Computed values

formula	symmetry	theory	result
(C2H6OS)(CHBr3)	No. 9	r²SCAN+rVV10 shifted to the HSE06 gap	refractive index at long wavelengths 1.74; electronic permittivity 3.03; refractive index at 589 nm 1.77; birefringence at long wavelengths 0.123; birefringence at 589 nm 0.139; Abbe number 34
VNa2CsO4	No. 121	r²SCAN shifted to the HSE06 gap	refractive index at long wavelengths 1.76; electronic permittivity 3.10; refractive index at 589 nm 1.79; birefringence at long wavelengths 0.007; birefringence at 589 nm 0.007; Abbe number 32
AlIr2Ta2Sb	No. 122	r²SCAN shifted to the HSE06 gap	refractive index at long wavelengths 3.95; electronic permittivity 15.6; refractive index at 589 nm 4.92; birefringence at long wavelengths 0.002; birefringence at 589 nm 0.199; onset of direct absorption at 1 per μm 1.62 eV
defect chalcopyrite CdAl2Te4	I-4	r²SCAN shifted to the HSE06 gap+SOC	refractive index at long wavelengths 2.68; electronic permittivity 7.20; refractive index at 589 nm 2.97; birefringence at long wavelengths 0.010; birefringence at 589 nm 0.010; onset of direct absorption at 1 per μm 2.41 eV
BiLa3Te3	No. 148	r²SCAN shifted to the HSE06 gap+SOC	refractive index at long wavelengths 3.47; electronic permittivity 12.0; refractive index at 589 nm 3.66; birefringence at long wavelengths 0.195; birefringence at 589 nm 0.010; onset of direct absorption at 1 per μm 0.76 eV
HgRb2Te	No. 225	r²SCAN shifted to the HSE06 gap+SOC	refractive index at long wavelengths 2.46; electronic permittivity 6.07; refractive index at 589 nm 3.15; onset of direct absorption at 1 per μm 2.22 eV; theoretical onset above band gap 0.00 eV; onset of direct absorption at 10 per μm 2.39 eV
Cs2Te5	No. 63	r²SCAN+rVV10 shifted to the HSE06 gap	refractive index at long wavelengths 3.20; electronic permittivity 10.2; refractive index at 589 nm 3.83; birefringence at long wavelengths 0.360; birefringence at 589 nm 2.155; onset of direct absorption at 1 per μm 1.35 eV
NaK2OCl	No. 38	r²SCAN+rVV10 shifted to the HSE06 gap	refractive index at long wavelengths 1.60; electronic permittivity 2.57; refractive index at 589 nm 1.65; birefringence at long wavelengths 0.010; birefringence at 589 nm 0.009; onset of direct absorption at 1 per μm 2.77 eV